Computed values

SiSr3Zn3 (C2/m, #12) / r²SCAN / real part of the dielectric function at 633 nm -1.0 / imaginary part of the dielectric function at 633 nm 12